the LaFe (11-20) surface (#166) (3.9 Å slab) was studied in HSEsol (remark: doubtful), where its vacuum work function equals 2.84 eV.
A (11-20) film of Pd2AsTe (about 8 Å thick, with selenium in place of the outermost tellurium) was studied in DFT-LDA, where its vacuum work function equals 5.22 eV.
Within MGGAC, the PtPdTeSe3 (010) surface (#7) (12.0 Å slab) is found to have a vacuum work function of 4.93 eV.
The (110) surface of Ag8In3 (C2/m) (7.4 Å film) was studied in BEEF-vdW, where its vacuum work function equals 4.43 eV.
the Hf5Te4 (101) surface (#87) (10.5 Å slab) was studied in HSE06 hybrid DFT, where its vacuum work function equals 3.61 eV.
Within DFT (PBEsol), the CaMgCu (10-10) surface (#189) (13.0 Å slab) is found to have a vacuum work function of 2.93 eV.
Within r2SCAN meta-GGA, the Nb3Si2 (100) surface (#127) (10.1 Å slab) is found to have a vacuum work function of 4.28 eV.
the FePtNi (001) surface (#5) (10.6 Å slab) was studied in DFT (PBEsol), where its vacuum work function equals 5.25 eV.
Within r²SCAN+SOC, the Hf5CN4 (110) surface (#139) (9.0 Å slab) is found to have a vacuum work function of 2.18 eV.
Within BEEF-vdW, the LaZnRhGe2 (100) surface (#119) (8.3 Å slab) is found to have a vacuum work function of 3.83 eV.
the Mg2Y3Au3In (010) surface (#38) (6.5 Å slab) was studied in HSE06 hybrid DFT, where its vacuum work function equals 3.25 eV.
Within HSE06 hybrid DFT, the Pt2PdTe6 (10-10) surface (#162) (12.1 Å slab) is found to have a vacuum work function of 4.94 eV.